[rev-vdW-DF2//r²SCAN+rVV10] disordered RuO2 on Ru(0001) with an OH density of 3.8 nm⁻² (ruthenium native-oxide model), reaction O-H* + Mo(NtBu)2(NMe2)2 → O-Mo(NtBu)2(NMe2)* + HNMe2 (Mo(NtBu)2(NMe2)2 = bis(tert-butylimido)bis(dimethylamido)molybdenum), 1.57 nm² cell (remark: r2SCAN+rVV10 missed its lab check on barriers; a lower path may exist; its electronic state is in doubt; one patch of a glass that a learned potential made): energy of the transition state with respect to the separated reactants = -2.01 eV
[r²SCAN+rVV10] bare Cu(111), reaction [C6H5N]H* + HfCp(OMe)3 → [C6H5N]Hf(C5H5)(OMe)2* + MeOH (HfCp(OMe)3 = (cyclopentadienyl)trimethoxohafnium) at a full inhibitor layer of aniline (bound by aniline → C6H6N* + ½ H2; 5.4 per nm²), less one molecule per cell,, 1.48 nm² cell (remark: not checked against measurements): energy of the transition state with respect to the separated reactants = 2.02 eV, reaction barrier from the adsorbed state = 2.65 eV, ΔE_rxn (separated reactants → adsorbed products) = 1.76 eV, overall reaction energy, separated reactants to separated products = 2.52 eV
[r²SCAN+rVV10] amorphous HfO2 with 6.7 OH per nm², reaction Hf(NMe2)4 → HfC8H24N4(H)* (in which the surface's O-H bond parts, with what it took from the surface in brackets; Hf(NMe2)4 = tetrakis(dimethylamido)hafnium) at a full inhibitor layer of p-toluidine (bound by toluidine + OH* → C7H8N* + H2O; 4.2 per nm²), less one molecule per cell,, 1.19 nm² cell (remark: not checked against measurements; one patch of a glass that a learned potential made): energy of the transition state with respect to the separated reactants = -0.28 eV, reaction barrier from the adsorbed state = 0.67 eV, ΔE_rxn (separated reactants → adsorbed products) = -0.86 eV
[optB88-vdW//r²SCAN+rVV10] a-SiO2 with a surface OH coverage of 4.1 per nm², reaction Co(CO)3(NO) → Co(CO)2(NO)* + CO at a full inhibitor layer of (dimethylamino)trimethylsilane (bound by SiMe3(NMe2) + H* → SiC3H9* + C2H7N; 2.8 per nm²), less one molecule per cell,, 1.45 nm² cell (remark: not checked against measurements; from a constrained structure, not a true saddle; one patch of a glass that a learned potential made; the slab has a lower form): energy of the transition state with respect to the separated reactants = 0.74 eV, reaction barrier from the adsorbed state = 1.47 eV, ΔE_TS, inhibited minus uninhibited surface, each at its best site = 0.18 eV
[rev-vdW-DF2//r²SCAN+rVV10] amorphous Si3N4 with surface densities of 4.3 NH2 and 4.3 NH per nm², reaction N-[C6H12BO2]* + Ru(EtCp)2 → N-Ru(EtCp)* + [C6H12BO2]EtCp (Ru(EtCp)2 = bis(ethylcyclopentadienyl)ruthenium) at a full inhibitor layer of pinacolborane (bound by HBpin + H* → BC6H12O2* + H2; 1.7 per nm²), less one molecule per cell,, 1.16 nm² cell (remark: not checked against measurements; from a constrained structure, not a true saddle; its edge-sharing tetrahedra may be unusually reactive; one patch of a glass that a learned potential made; the slab has a lower form): energy of the transition state with respect to the separated reactants = 5.01 eV, reaction barrier from the adsorbed state = 6.06 eV
[r²SCAN+rVV10] Si0.5Ge0.5(100)-2×1 surface with one hydrogen atom bonded to each end of every dimer, reaction MoOCl4 → MoCl4* + O*, 1.22 nm² cell (remark: this method missed its lab check on barriers; a higher saddle may lie on the way; one random arrangement of the alloy; other bonds change too): energy of the transition state with respect to the separated reactants = 0.02 eV
[optB88-vdW//r²SCAN+rVV10] bare (0001) face of ruthenium, reaction HfCl4 → HfCl4* (between the inhibitors) at a full inhibitor layer of (dimethylamino)dimethyl(octyl)silane (bound by SiMe2(nOct)(NMe2) → SiC12H28N* + ½ H2; 1.9 per nm²), less one molecule per cell,, 1.57 nm² cell (remark: not checked against measurements; the inhibitors move aside, over an unknown barrier; the reference layer relaxed to a lower form; the top may be a constrained point on the way into the layer): energy of the transition state with respect to the separated reactants = -0.70 eV
[rev-vdW-DF2//r²SCAN+rVV10] amorphous WO3 with 4.1 OH per nm² (a model of tungsten's native oxide), carrying the product of O-H* + Ru(EtCp)(dmpd) → O-Ru(EtCp)* + Hdmpd, reaction Ru(EtCp)* + H2 → RuH(EtCp)* + H* (with that H on an atom that held the fragment), 1.46 nm² cell (remark: not checked against measurements; one patch of a glass that a learned potential made; the precursor's own reaction is doubtful; the reference surface relaxed to a lower form): energy of the transition state with respect to the separated reactants = 0.86 eV, ΔE_rxn (separated reactants → adsorbed products) = 0.34 eV
[optB88-vdW//r²SCAN+rVV10] bare (110) face of tungsten, reaction [C8H17S]* + Hf(NMe2)4 → NMe2* + [C8H17S]Hf(NMe2)3 (Hf(NMe2)4 = tetrakis(dimethylamido)hafnium) at a full inhibitor layer of 1-octanethiol (bound by OctSH → C8H17S* + ½ H2; 6.1 per nm²), less one molecule per cell,, 1.48 nm² cell (remark: not checked against measurements; an inhibitor lifts off the surface, over an unknown barrier; from a constrained structure, not a true saddle): energy of the transition state with respect to the separated reactants = 5.80 eV, reaction barrier from the adsorbed state = 6.60 eV
[r²SCAN+rVV10] a-Al2O3 with a surface OH coverage of 7.2 per nm², reaction [C8H17O3P]H* + MoO2Cl2 → [C8H17O3P]MoO2Cl* + HCl at a full inhibitor layer of octylphosphonic acid (bound by OctPO3H2 → OctPO3H2*; 4.5 per nm²), less one molecule per cell,, 1.11 nm² cell (remark: not checked against measurements; from a constrained structure, not a true saddle; one patch of a glass that a learned potential made; the products lie above the transition state; the reference layer relaxed to a lower form; the slab has a lower form): energy of the transition state with respect to the separated reactants = -0.39 eV
[r²SCAN+rVV10] bare Mo(110), reaction Ta(NtBu)(NMe2)3 → Ta(NtBu)(NMe2)2* + NMe2* (Ta(NtBu)(NMe2)3 = (tert-butylimido)tris(dimethylamido)tantalum) at a full inhibitor layer of (dimethylamino)trimethylsilane (bound by SiMe3(NMe2) → SiC5H14N* + ½ H2; 2.0 per nm²), 1.54 nm² cell (remark: not checked against measurements; from a constrained structure, not a true saddle; the inhibitors move aside, over an unknown barrier): energy of the transition state with respect to the separated reactants = 1.29 eV, reaction barrier from the adsorbed state = 1.96 eV, ΔE_TS, inhibited minus uninhibited surface, each at its best site = 5.17 eV
[r²SCAN+rVV10] bare TiN(100), reaction [C6H5N]H* + Y(MeCp)3 → [C6H5N]Y(MeCp)2* + MeCpH (Y(MeCp)3 = tris(methylcyclopentadienyl)yttrium) at a full inhibitor layer of aniline (bound by aniline → C6H6N* + ½ H2; 4.5 per nm²), 1.78 nm² cell (remark: not checked against measurements; from a constrained structure, not a true saddle): energy of the transition state with respect to the separated reactants = 4.90 eV, reaction barrier from the adsorbed state = 5.45 eV
[r²SCAN+rVV10] bare TaN(100) (cubic, distorted), reaction MoCl5 → MoCl4* + Cl* at a full inhibitor layer of bis(dimethylamino)dimethylsilane (bound by SiMe2(NMe2)2 → SiC4H12N* + C2H6N*; 1.3 per nm²), 1.54 nm² cell (remark: not checked against measurements; its electronic state is in doubt; the ideal slab's distortion is peculiar to this cell): energy of the transition state with respect to the separated reactants = -4.85 eV, reaction barrier from the adsorbed state = 1.29 eV, ΔE_TS, inhibited minus uninhibited surface, each at its best site = 2.54 eV, ΔE_rxn (separated reactants → adsorbed products) = -5.63 eV
[HSE06-D3(BJ)//r²SCAN+rVV10] Si(100)-(2×1), with one H on each dimer atom, carrying the product of Mo(C6H6)2 → Mo(C6H6)* + C6H6, reaction Mo(C6H6)* + H2 → Mo(H2)* + C6H6 (with further changes of bonds, with the co-reactant's H-H bond parted), 1.18 nm² cell (remark: not checked against measurements; a lower path may exist; other bonds change too; the precursor's own reaction is doubtful; the products lie above the transition state; the reference surface isn't in its lowest form; the reference surface relaxed to a lower form; the saddle covers only an earlier part of the step): energy of the transition state with respect to the separated reactants = 0.17 eV
[HSE06-D3(BJ)//r²SCAN+rVV10] amorphous MoO3 with 4.1 OH per nm² (a model of molybdenum's native oxide), reaction O-H* + MoO2Cl2 → O-MoO2Cl* + HCl at a full inhibitor layer of pyridine (bound by pyridine → C5H4N* + H*; 2.0 per nm²), 1.46 nm² cell (remark: not checked against measurements; from a constrained structure, not a true saddle; one patch of a glass that a learned potential made): energy of the transition state with respect to the separated reactants = -0.80 eV, ΔE_TS, inhibited minus uninhibited surface, each at its best site = -1.06 eV
[rev-vdW-DF2//r²SCAN+rVV10] bare (111) face of platinum, reaction HfCl4 → HfCl3* + Cl* at a full inhibitor layer of butylphosphonic acid (bound by BuPO3H2 → PC4H10O3* + ½ H2; 4.8 per nm²), less one molecule per cell,, 1.67 nm² cell (remark: not checked against measurements; an unconfirmed saddle; the reference layer relaxed to a lower form): energy of the transition state with respect to the separated reactants = -1.06 eV, reaction barrier from the adsorbed state = 0.94 eV, ΔE_TS, inhibited minus uninhibited surface, each at its best site = 0.14 eV